Crystal; Space group; System; Theory; Remark; Specific surface energy [J m-2]
L21 AlTiZr₂(110) surface; -; 4.8-Å-thick slab; MACE-MPA-0 (machine-learned potential); -; 1.5
ThZrTiO6; Cm; (010) surface, 5.8 Å film; r2SCAN+rVV10; doubtful: it includes the strain energy of another functional's geometry; 1.3
rhombohedral MoTi₃C₃N(112̄0) surface; R3m; 7.6-Å-thick slab; r2SCAN+SOC; doubtful: it includes the strain energy of another functional's geometry; 3.2
orthorhombic MoW₅V₆(001) surface; Immm; 12.9-Å-thick slab; BEEF-vdW; doubtful: it includes the strain energy of another functional's geometry; 3.0
tetragonal Rh₃Hf₂Y(110) surface; P4/mmm; 9.1-Å-thick slab; PET-OMat-S (machine-learned potential); -; 1.3
ScV2; I4/mmm; (100) surface, 7.9 Å film; PBEsol; -; 2.1
orthorhombic HfEuS₃(100) surface; Pnma; 14.1-Å-thick slab; r2SCAN; -; 0.7
monoclinic SnAu₂In₂(010) surface; P2₁/m; 7.1-Å-thick slab; BEEF-vdW; doubtful: it includes the strain energy of another functional's geometry; 0.5
trigonal BeSrAsH(112̄0) surface; P3m1; 4.0-Å-thick slab; LDA; doubtful: it includes the strain energy of another functional's geometry; 1.0
monoclinic PdIrSr₄(001) surface; C2/c; 9.6-Å-thick slab; r2SCAN+SOC; doubtful: it includes the strain energy of another functional's geometry; 0.5
orthorhombic Co₃IrRu(010) surface; Imm2; 7.1-Å-thick slab; SevenNet-0 (machine-learned potential); -; 2.5
tetragonal FeCr₄Nb₅(110) surface; P4/mmm; 8.6-Å-thick slab; HSE06; doubtful: it includes the strain energy of another functional's geometry; 2.0
Sr2YTaO6; P21/c; (010) surface, 11.7 Å film; HISS+SOC; doubtful: it includes the strain energy of another functional's geometry; 1.3
KZnP; P-6m2; (11-20) surface, 10.1 Å film; LDA; -; 0.8
orthorhombic Ga₂InP₂Sb(010) surface; Imm2; 10.3-Å-thick slab; PBEsol; -; 0.7
tetragonal Cu₂HfSc₃(110) surface; P4/mmm; 9.0-Å-thick slab; vdW-DF; doubtful: it includes the strain energy of another functional's geometry; 1.4